Formula & Symmetry & Case & Theory & ρλ product along [001] [10⁻¹⁶ Ω m²] \\
\hline
MgPt2Ga & P4/mmm & - & r2SCAN & 6.955 \\
TiRu2P2 & I4/mmm & - & r2SCAN & 9.363 \\
KPt2As2 (potassium platinum arsenide) & I4/mmm, No. 139 & using the KCo2As2 cell parameters & PBEsol & 16.55 \\
La3N2S & P-3m1, No. 164 & - & r2SCAN & 120.4 \\
HfPdSi (hafnium palladium silicide) & P-6m2, No. 187 & - & r2SCAN & 9.737 \\
intermetallic CdLaSn & P63/mmc, No. 194 & - & r2SCAN & 13.51 \\
CaAuCuSi2 (calcium gold copper silicide) & I-4m2, No. 119 & - & r2SCAN & 12.40 \\
intermetallic Mg3Au2Ag & P4/mmm, No. 123 & using the Mg3Ir2Ag cell parameters & PBEsol & 10.23 \\
HfZrSn2As2 & P4mm & - & r2SCAN & 22.81 \\
intermetallic Ti3WIr2 & P4/mmm, No. 123 & - & PBEsol & 22.82 \\
MoCo2B2 & I4/mmm & on the lattice of NbCo2B2 & PBEsol & 5.282 \\
intermetallic MgTaZn & P4/nmm, No. 129 & - & r2SCAN & 37.88 \\
intermetallic SrMgAu2 & P4/mmm, No. 123 & using the CaMgAu2 cell parameters & r2SCAN & 9.463 \\
AlB2-type VB2 & - & - & r2SCAN & 6.146 \\
NbTiSb (niobium titanium antimonide) & P4/nmm, No. 129 & - & r2SCAN & 34.79 \\
intermetallic Sc2Pt3Al & R-3m, No. 166 & - & r2SCAN & 7.041 \\
LaCu2SiAs & I4mm, No. 107 & - & r2SCAN & 44.57 \\
intermetallic Ir3Li & P4/mmm, No. 123 & - & r2SCAN & 9.214 \\
ZrHfN2 (zirconium hafnium nitride) & R-3m, No. 166 & using the YHfN2 cell parameters & PBEsol & 9.266 \\
intermetallic LaZnGa & P63/mmc, No. 194 & - & PBEsol & 63.39 \\
intermetallic Y3IrZn2 & P4/mmm, No. 123 & - & PBEsol & 21.95 \\
SrAg2GaSi (strontium silver gallium silicide) & I4mm, No. 107 & - & r2SCAN & 10.67 \\
intermetallic Ta3W2Ti & P3m1, No. 156 & - & r2SCAN & 8.697 \\
intermetallic SrPt2ZnCd & I-4m2, No. 119 & using the SrPt2ZnIn cell parameters & PBEsol & 11.49 \\